Simulation summary

Crystal & Symmetry & System & Functional & Remark & Result & observed \\
\hline
orthorhombic Ba$_{3}$Al$_{2}$Si$_{2}$ & Immm & +3% biaxial strain in the (100) plane & r²SCAN & - & density of states within about 0.2 eV of the Fermi level 0.397 states/eV per atom; energy relative to the unstrained cell 13.56 meV/atom; mean in-plane stress, positive in tension 2.234 GPa & - \\
orthorhombic CuAl$_{4}$ & Ccce & at 5 GPa & PBEsol & - & density of states within about 0.2 eV of the Fermi level 0.316 states/eV per atom & - \\
tetragonal MnCu$_{3}$N & P4/mmm & - & PBEsol & not the ground state & density of states within about 0.2 eV of the Fermi level 0.449 states/eV per atom; spin polarisation near the Fermi level -50.66 %; largest spin moment on one atom 2.947 μB & - \\
Ta3NbC4 & Pm-3m & - & LDA & doubtful & density of states within about 0.2 eV of the Fermi level 0.344 states/eV per atom & - \\
SbNbAs₂F₂ & P-6m2 & - & rev-vdW-DF2 & - & density of states within about 0.2 eV of the Fermi level 0.341 states/eV per atom & - \\
rhombohedral HfZr$_{4}$CN$_{4}$ & R3m & +3% biaxial strain in the (0001) plane & vdW-DF2 & - & density of states within about 0.2 eV of the Fermi level 0.316 states/eV per atom & - \\
orthorhombic Al$_{4}$TeSeP$_{2}$ & Fmm2 & at 1.5 GPa & PBEsol & - & density of states within about 0.2 eV of the Fermi level 0.319 states/eV per atom & - \\
rhombohedral CoPd & R$\bar{3}$m & +2.25% uniaxial strain along [0001] & PBEsol & - & density of states within about 0.2 eV of the Fermi level 1.171 states/eV per atom; mean Fermi velocity 3.420 10⁵ m/s; spin polarisation near the Fermi level -73.29 %; largest spin moment on one atom 1.976 μB & unstrained CoPd (phase not stated): ordered moment 1.97 μB (for Co, neutron diffraction) \\